amorphous oxide of In and Ga in the atomic ratio 2:1, O atom (bonded to 2 In and 2 Ga; 3.97 Å from the defect) at an O vacancy (charge 0; the missing O was bonded to 1 In and 2 Ga; nearest metals Ga at 1.5 Å, In at 2.1 Å, Ga at 2.1 Å, In at 3.0 Å and In at 3.5 Å)
functional: LAK on r2SCAN geometries
remark: such values missed their lab check; a learned potential made the glass; the sign means little, as η is near 1
C_Q(¹⁷O): 1.59 MHz

amorphous Ga2O3, O atom (bonded to 3 Ga; 3.64 Å from the defect) at interstitial H (charge -1; as H on metal; nearest metals Ga at 1.6 Å, Ga at 2.8 Å, Ga at 2.9 Å, Ga at 3.0 Å and Ga at 3.2 Å)
functional: LAK on r2SCAN geometries
remark: such values missed their lab check; a learned potential made the glass; usually not the lowest form at this charge
C_Q(¹⁷O): 5.95 MHz

amorphous oxide of In and Zn in the atomic ratio 2:1, O atom (bonded to 2 In and 2 Zn; 2.79 Å from the defect) at interstitial H (charge -1; as a hydroxyl; nearest metals Zn at 2.4 Å, In at 2.6 Å, In at 2.7 Å, Zn at 2.8 Å and In at 2.9 Å)
functional: HSE06 on r2SCAN geometries
remark: such values missed their lab check; a learned potential made the glass; it may ionize in a larger cell; metals trap two of the electrons, and in HSE06 such forms are almost never as stable as charge +1; includes a lasting rearrangement of the glass
C_Q(¹⁷O): 3.77 MHz

amorphous oxide of In and Zn in the atomic ratio 1:2, O atom (bonded to 2 In and 2 Zn; 2.61 Å from the defect) at an O vacancy holding one H (charge -1; as H on metal; the missing O was bonded to 3 In and 1 Zn; nearest metals In at 2.2 Å, In at 2.2 Å, Zn at 2.3 Å, In at 2.3 Å and In at 3.1 Å)
functional: LAK on r2SCAN geometries
remark: such values missed their lab check; a learned potential made the glass; it may ionize in a larger cell; metals trap two of the electrons, and in HSE06 such forms are almost never as stable as charge +1
C_Q(¹⁷O): 1.95 MHz

amorphous In-Ga-Zn-O (In:Ga:Zn = 2:3:1), O atom (bonded to 2 In and 1 Ga; 2.44 Å from the defect) at an O vacancy holding one H (charge -1; as H on metal; the missing O was bonded to 2 In, 1 Ga and 1 Zn; nearest metals In at 1.7 Å, Zn at 2.2 Å, Ga at 2.3 Å, In at 3.1 Å and Ga at 3.4 Å)
functional: HSE06 on r2SCAN geometries
remark: such values missed their lab check; a learned potential made the glass; it may ionize in a larger cell; metals trap two of the electrons, and in HSE06 such forms are almost never as stable as charge +1
C_Q(¹⁷O): 5.74 MHz

amorphous Ga-Zn oxide (Ga:Zn = 1:2), O atom (bonded to 1 Ga and 2 Zn; 3.75 Å from the defect) at an O vacancy holding one H (charge +1; as H on metal; the missing O was bonded to 1 Ga and 2 Zn; nearest metals Ga at 1.8 Å, Zn at 1.9 Å, Zn at 2.6 Å, Zn at 3.4 Å and Ga at 3.4 Å)
functional: LAK on r2SCAN geometries
remark: such values missed their lab check; a learned potential made the glass
C_Q(¹⁷O): 4.48 MHz

a-InGaZnO4 at a low density of 5.24 g/cm³, O atom (bonded to 2 In and 1 Zn; 2.08 Å from the defect) at an O vacancy with one H 3.7 Å away (charge -1; as H on metal; the missing O was bonded to 1 In and 2 Zn; the metals nearest to the vacant site are In at 1.7 Å, Zn at 1.8 Å, Zn at 1.9 Å, Zn at 2.5 Å and Zn at 3.2 Å)
functional: r²SCAN
remark: such values missed their lab check; a learned potential made the glass; metals trap two of the electrons, and in HSE06 such forms are almost never as stable as charge +1
C_Q(¹⁷O): 2.96 MHz
EFG asymmetry parameter η: 0.71

amorphous oxide of In and Ga in the atomic ratio 1:5, O atom (bonded to 1 In and 2 Ga; 3.33 Å from the defect) at interstitial H (charge +1; as a hydroxyl; nearest metals Ga at 2.3 Å, In at 2.6 Å, Ga at 2.7 Å, In at 2.9 Å and In at 2.9 Å)
functional: HSE06 on r2SCAN geometries
remark: such values missed their lab check; a learned potential made the glass; the sign means little, as η is near 1
C_Q(¹⁷O): 5.39 MHz

amorphous oxide of Ga and Zn in the atomic ratio 2:1, O atom (bonded to 2 Ga and 1 Zn; 3.52 Å from the defect) at an O vacancy (charge +2; the missing O was bonded to 2 Ga and 1 Zn; nearest metals Ga at 2.0 Å, Ga at 2.3 Å, Zn at 2.5 Å, Ga at 3.1 Å and Ga at 3.4 Å)
functional: r²SCAN
remark: such values missed their lab check; a learned potential made the glass; includes a lasting rearrangement of the glass
C_Q(¹⁷O): 4.64 MHz
EFG asymmetry parameter η: 0.19

amorphous oxide of Ga and Zn in the atomic ratio 1:1, O atom (bonded to 1 Ga and 2 Zn; 3.87 Å from the defect) at an O vacancy holding one H (charge -1; as H on metal; the missing O was bonded to 2 Ga and 1 Zn; nearest metals Ga at 1.4 Å, Ga at 2.0 Å, Zn at 2.0 Å, Ga at 3.3 Å and Ga at 3.5 Å)
functional: LAK on r2SCAN geometries
remark: such values missed their lab check; a learned potential made the glass; metals trap two of the electrons; includes a lasting rearrangement of the glass
C_Q(¹⁷O): 4.44 MHz

amorphous In-Ga-Zn-O (In:Ga:Zn = 2:1:1), O atom (bonded to 2 In and 1 Zn; 2.60 Å from the defect) at an O vacancy holding one H (charge -1; as H on metal; the missing O was bonded to 2 In and 1 Ga; nearest metals In at 2.0 Å, In at 2.1 Å, Ga at 2.1 Å, Zn at 2.7 Å and Zn at 3.2 Å)
functional: HSE06 on r2SCAN geometries
remark: such values missed their lab check; a learned potential made the glass; it may ionize in a larger cell; metals trap two of the electrons, and in HSE06 such forms are almost never as stable as charge +1
C_Q(¹⁷O): 5.14 MHz

amorphous In-Ga-Zn oxide (In:Ga:Zn = 2:1:3), O atom (bonded to 1 In and 3 Zn; 2.80 Å from the defect) at interstitial H (charge -1; as H on metal; nearest metals Zn at 1.6 Å, In at 1.9 Å, Zn at 2.4 Å, Zn at 2.5 Å and Ga at 2.9 Å)
functional: HSE06 on r2SCAN geometries
remark: such values missed their lab check; a learned potential made the glass; usually not the lowest form at this charge
C_Q(¹⁷O): 2.60 MHz

amorphous In-Ga-Zn-O (In:Ga:Zn = 1:1:4), O atom (bonded to 4 Zn; 3.44 Å from the defect) at an O vacancy (charge +2; the missing O was bonded to 1 Ga and 3 Zn; nearest metals Ga at 1.8 Å, Zn at 2.0 Å, Zn at 2.3 Å, Zn at 2.5 Å and Ga at 2.9 Å)
functional: HSE06 on r2SCAN geometries
remark: such values missed their lab check; a learned potential made the glass
C_Q(¹⁷O): -2.32 MHz

amorphous Ga-Zn oxide (Ga:Zn = 5:1), O atom (bonded to 3 Ga; 2.50 Å from the defect) at an O vacancy with one H 2.0 Å away (charge -1; as H on metal; the missing O was bonded to 3 Ga; the metals nearest to the vacant site are Ga at 1.2 Å, Ga at 1.5 Å, Ga at 2.9 Å, Ga at 3.3 Å and Ga at 3.5 Å)
functional: HSE06 on r2SCAN geometries
remark: such values missed their lab check; a learned potential made the glass; metals trap two of the electrons; includes a lasting rearrangement of the glass; the sign means little, as η is near 1
C_Q(¹⁷O): -5.15 MHz

amorphous In-Ga-Zn-O (In:Ga:Zn = 2:1:2), O atom (bonded to 2 In and 2 Zn; 3.44 Å from the defect) at an O vacancy (charge 0; the missing O was bonded to 2 Ga and 1 Zn; nearest metals Ga at 1.3 Å, Zn at 1.9 Å, Ga at 2.7 Å, Zn at 2.8 Å and In at 3.4 Å)
functional: LAK on r2SCAN geometries
remark: such values missed their lab check; a learned potential made the glass; includes a lasting rearrangement of the glass
C_Q(¹⁷O): -2.30 MHz

amorphous In2O3, O atom (bonded to 4 In at 2.09 to 2.38 Å), melt-quench model no. 6, without defects
functional: r²SCAN
remark: such values missed their lab check; a learned potential made the glass
C_Q(¹⁷O): 2.68 MHz
EFG asymmetry parameter η: 0.41

amorphous oxide of In and Ga in the atomic ratio 1:2, O atom (of a hydroxyl; neighbours Ga at 1.95 Å (which has 5 O), In at 2.21 Å (5 O); H at 0.985 Å; 0.98 Å from the defect) at interstitial H (charge -1; as a hydroxyl; nearest metals Ga at 2.4 Å, Ga at 2.6 Å, In at 2.6 Å, Ga at 2.7 Å and In at 3.0 Å)
functional: r²SCAN
remark: such values missed their lab check; a learned potential made the glass; metals trap two of the electrons, and in HSE06 such forms are almost never as stable as charge +1; the sign means little, as η is near 1
C_Q(¹⁷O): 5.16 MHz
EFG asymmetry parameter η: 0.92

amorphous In-Ga-Zn-O (In:Ga:Zn = 1:1:2), O atom (bonded to 3 Zn; 3.38 Å from the defect) at an O vacancy with one H 2.4 Å away (charge -1; as H on metal; the missing O was bonded to 1 In, 1 Ga and 2 Zn; the metals nearest to the vacant site are Zn at 1.5 Å, Zn at 1.6 Å, In at 2.0 Å, Ga at 3.0 Å and Ga at 3.6 Å)
functional: LAK on r2SCAN geometries
remark: such values missed their lab check; a learned potential made the glass; it may ionize in a larger cell; metals trap two of the electrons, and in HSE06 such forms are almost never as stable as charge +1; includes a lasting rearrangement of the glass
C_Q(¹⁷O): 4.38 MHz

amorphous In-Ga-Zn-O (In:Ga:Zn = 1:2:1), O atom (bonded to 2 In and 2 Zn; 3.95 Å from the defect) at an O vacancy (charge 0; the missing O was bonded to 1 In and 3 Ga; nearest metals Ga at 1.4 Å, In at 2.0 Å, Ga at 2.3 Å, Ga at 2.6 Å and Ga at 3.5 Å)
functional: LAK on r2SCAN geometries
remark: such values missed their lab check; a learned potential made the glass
C_Q(¹⁷O): -1.94 MHz

amorphous In-Ga-Zn-O (In:Ga:Zn = 1:4:1), O atom (bonded to 2 Ga and 1 Zn at 1.90 to 2.07 Å), melt-quench model no. 7, without defects
functional: r²SCAN
remark: such values missed their lab check; a learned potential made the glass
C_Q(¹⁷O): 3.88 MHz
EFG asymmetry parameter η: 0.61

amorphous In-Ga-Zn-O (In:Ga:Zn = 10:1:1), O atom (bonded to 2 In, 1 Ga and 1 Zn at 1.87 to 2.18 Å), melt-quench model no. 5, without defects
functional: r²SCAN
remark: such values missed their lab check; a learned potential made the glass
C_Q(¹⁷O): 3.13 MHz
EFG asymmetry parameter η: 0.34

amorphous In-Ga-Zn-O (In:Ga:Zn = 3:2:1), O atom (bonded to 2 In, 1 Ga and 1 Zn; 2.76 Å from the defect) at an O vacancy holding one H (charge -1; as H on metal; the missing O was bonded to 1 In, 1 Ga and 1 Zn; nearest metals In at 1.9 Å, Ga at 2.0 Å, Zn at 2.4 Å, In at 2.5 Å and Ga at 3.0 Å)
functional: r²SCAN
remark: such values missed their lab check; a learned potential made the glass; it may ionize in a larger cell; metals trap two of the electrons, and in HSE06 such forms are almost never as stable as charge +1; includes a lasting rearrangement of the glass
C_Q(¹⁷O): -3.01 MHz
EFG asymmetry parameter η: 0.59

amorphous In-Ga-Zn-O (In:Ga:Zn = 5:1:6), O atom (bonded to 3 In and 1 Zn at 2.08 to 2.30 Å), melt-quench model no. 5, without defects
functional: HSE06 on r2SCAN geometries
remark: such values missed their lab check; a learned potential made the glass
C_Q(¹⁷O): 4.53 MHz

amorphous Ga-Zn oxide (Ga:Zn = 1:5), O atom (bonded to 4 Zn; 3.79 Å from the defect) at an O vacancy (charge +2; the missing O was bonded to 1 Ga and 3 Zn; nearest metals Zn at 2.0 Å, Zn at 2.4 Å, Zn at 2.6 Å, Ga at 2.6 Å and Zn at 3.0 Å)
functional: LAK on r2SCAN geometries
remark: such values missed their lab check; a learned potential made the glass
C_Q(¹⁷O): 1.41 MHz

amorphous In-Ga-Zn-O (In:Ga:Zn = 1:3:2), O atom (bonded to 1 Ga and 2 Zn; 2.34 Å from the defect) at interstitial H (charge -1; as H on metal; nearest metals Zn at 1.6 Å, Ga at 1.9 Å, Ga at 2.7 Å, Zn at 2.7 Å and Zn at 3.6 Å)
functional: HSE06 on r2SCAN geometries
remark: such values missed their lab check; a learned potential made the glass; usually not the lowest form at this charge
C_Q(¹⁷O): 5.67 MHz

amorphous In-Ga-Zn oxide (In:Ga:Zn = 3:1:2), O atom (bonded to 1 In and 2 Ga; 2.46 Å from the defect) at an O vacancy holding two H (charge 0; as two H on metals; the missing O was bonded to 2 In, 1 Ga and 1 Zn; nearest metals In at 2.0 Å, In at 2.2 Å, Ga at 2.3 Å, Zn at 2.8 Å and Ga at 3.3 Å)
functional: LAK on r2SCAN geometries
remark: such values missed their lab check; a learned potential made the glass; includes a lasting rearrangement of the glass
C_Q(¹⁷O): 3.42 MHz

amorphous In-Ga-Zn oxide (In:Ga:Zn = 4:1:1), O atom (bonded to 3 In; 3.67 Å from the defect) at interstitial H (charge -1; as H on metal; nearest metals Zn at 1.6 Å, In at 2.4 Å, Ga at 2.9 Å, In at 3.0 Å and In at 3.0 Å)
functional: LAK on r2SCAN geometries
remark: such values missed their lab check; a learned potential made the glass; usually not the lowest form at this charge
C_Q(¹⁷O): 4.52 MHz

amorphous In-Ga oxide (In:Ga = 1:1), O atom (bonded to 2 In and 1 Ga; 2.88 Å from the defect) at an O vacancy holding two H (charge 0; as two H on metals; the missing O was bonded to 3 Ga; nearest metals Ga at 1.6 Å, Ga at 2.1 Å, Ga at 2.4 Å, In at 3.3 Å and Ga at 3.4 Å)
functional: LAK on r2SCAN geometries
remark: such values missed their lab check; a learned potential made the glass; includes a lasting rearrangement of the glass
C_Q(¹⁷O): 5.30 MHz

amorphous oxide of In and Zn in the atomic ratio 1:5, O atom (bonded to 3 In and 1 Zn; to 2 In and 1 Zn without the defect; 2.93 Å from the defect) at interstitial H (charge -1; as a hydroxyl; nearest metals Zn at 2.4 Å, Zn at 2.4 Å, In at 2.6 Å, Zn at 2.7 Å and In at 2.9 Å)
functional: LAK on r2SCAN geometries
remark: such values missed their lab check; a learned potential made the glass; it may ionize in a larger cell; metals trap two of the electrons, and in HSE06 such forms are almost never as stable as charge +1
C_Q(¹⁷O): 2.79 MHz

amorphous oxide of In and Zn in the atomic ratio 1:1, O atom (bonded to 3 In and 1 Zn; 2.97 Å from the defect) at an O vacancy with one H 4.2 Å away (charge +1; as H on metal; the missing O was bonded to 3 In and 1 Zn; the metals nearest to the vacant site are In at 2.0 Å, In at 2.3 Å, In at 2.5 Å, Zn at 2.6 Å and Zn at 2.6 Å)
functional: LAK on r2SCAN geometries
remark: such values missed their lab check; a learned potential made the glass
C_Q(¹⁷O): 1.35 MHz